Computed values

We ran r2SCAN on a Ga atom (bonded to 4 O; 3.25 Å from the defect) at an O vacancy (charge +2; the missing O was bonded to 2 Ga and 2 Zn; nearest metals Zn at 2.1 Å, Ga at 2.5 Å, Zn at 2.5 Å, Ga at 3.3 Å and Ga at 3.3 Å) in amorphous 1:3:6 indium-gallium-zinc oxide (remark: such values missed their lab check; a learned potential made the glass; includes a lasting rearrangement of the glass) and found that its ⁷¹Ga C_Q is -15.5 MHz and its η_Q is 0.46.
We ran r2SCAN on a Ga atom (bonded to 4 O; 3.21 Å from the defect) at an O vacancy (charge +2; the missing O was bonded to 1 Ga and 2 Zn; nearest metals Ga at 2.2 Å, Zn at 2.4 Å, Zn at 2.6 Å, Ga at 3.2 Å and Ga at 3.5 Å) in amorphous 1:4:1 indium-gallium-zinc oxide (remark: such values missed their lab check; a learned potential made the glass; includes a lasting rearrangement of the glass) and found that its ⁷¹Ga C_Q is -15.0 MHz and its η_Q is 0.72.
When a Ga atom (neighbours O at 1.80, 1.82, 1.85 and 1.93 Å; nearest metal In at 3.00 Å; 3.06 Å from the defect) at interstitial H (charge +1; as a hydroxyl; nearest metals In at 2.5 Å, Ga at 2.5 Å, Ga at 2.7 Å, Ga at 3.1 Å and Ga at 3.1 Å) in amorphous In-Ga oxide (In:Ga = 1:1) is calculated with LAK on r²SCAN geometries (remark: such values missed their lab check; a learned potential made the glass; includes a lasting rearrangement of the glass), the ⁷¹Ga C_Q is 20.3 MHz and the η_Q is 0.17.
When a Ga atom (bonded to 4 O; 2.93 Å from the defect) at interstitial H (charge -1; as H on metal; nearest metals In at 1.8 Å, Zn at 2.5 Å, Ga at 2.9 Å, In at 3.1 Å and Ga at 3.1 Å) in amorphous phase of InGaZnO4 (3 K/ps quench) is calculated with LAK on r²SCAN geometries (remark: such values missed their lab check; a learned potential made the glass; usually not the lowest form at this charge; includes a lasting rearrangement of the glass), the ⁷¹Ga C_Q is 11.6 MHz.
When a Ga atom (bonded to 4 O at 1.80 to 1.90 Å) (the lower in coupling of 2 such) in amorphous Ga-Zn mixed oxide with a molar Ga-to-Zn ratio of 1:1 (pristine, quenched model 4) is calculated with LAK on r²SCAN geometries (remark: such values missed their lab check; a learned potential made the glass), the ⁷¹Ga C_Q is -12.2 MHz.
When a Ga atom (bonded to 4 O at 1.81 to 1.92 Å) in amorphous In-Ga oxide (In:Ga = 1:5) (defect-free, quenched sample 3) is calculated with r²SCAN with semicore states (remark: such values missed their lab check; a learned potential made the glass), the ⁷¹Ga C_Q is -20.0 MHz.
We ran r2SCAN on a Ga atom (bonded to 5 O; to 4 O without the defect; 3.36 Å from the defect) at an O vacancy with one H 2.5 Å away (charge -1; as H on metal; the missing O was bonded to 2 In, 1 Ga and 1 Zn; the metals nearest to the vacant site are In at 1.8 Å, In at 1.9 Å, In at 2.7 Å, In at 3.3 Å and Ga at 3.6 Å) in amorphous 5:1:3 indium-gallium-zinc oxide (remark: such values missed their lab check; a learned potential made the glass; it may ionize in a larger cell; metals trap two of the electrons, and in HSE06 such forms are almost never as stable as charge +1) and found that its ⁷¹Ga C_Q is 11.2 MHz and its η_Q is 0.89.
We ran LAK on r²SCAN geometries on a Ga atom (bonded to 4 O; 3.56 Å from the defect) at interstitial H (charge +1; as a hydroxyl; nearest metals Ga at 2.6 Å, Ga at 2.6 Å, Ga at 2.7 Å, Ga at 3.1 Å and In at 3.3 Å) in amorphous In-Ga mixed oxide with a molar In-to-Ga ratio of 1:2 (remark: such values missed their lab check; a learned potential made the glass; includes a lasting rearrangement of the glass) and found that its ⁷¹Ga C_Q is -12.6 MHz.